First-principles data

## AlB3N2P2 [P21/m]
r2SCAN+D3(BJ) results
mean distance from Al to its 3 nearest neighbours: 1.857 Å

## AlB2N3 [Amm2]
r2SCAN+rVV10 results
mean distance from Al to its 3 nearest neighbours: 1.784 Å

## Al3Ta3C5 [Cm]
GGA-PBEsol results
mean distance from Al to its 3 nearest neighbours: 2.130 Å